Computed values

compound; symmetry; functional; remark; E_mix (ref. Lu4Te3S4 and Lu4Te3O4, both C2/m) [meV atom⁻¹]
Lu4Te3SO3; C2; DFT (r2SCAN); doubtful: the cell and its end members may not have kept one structure; 60.19